Computed values

Compound & System & Functional & Remark & Result \\
\hline
(In, V) co-doped rutile TiO$_2$ with 1 In and 1 V on Ti sites in 16 formula units & most stable of the configurations tested, unstressed, monoclinic Cm & r2SCAN+rVV10 & not checked against measurements & maximum displacement of oxygen atoms from their ideal sites 0.20 Å \\
BaTiO$_3$ perovskite (1 Sc replacing Ti, 1 H interstitial, 8-f.u. cell) & lowest-energy configuration found, zero stress, space group P1 & r2SCAN+rVV10 & not checked against measurements & maximum displacement of oxygen atoms from their ideal sites 0.22 Å; mean hydrogen–ligand distance 0.973 Å; shortest nearest-neighbour bond length at H sites 0.973 Å; effective number of nearest neighbors around H 1 \\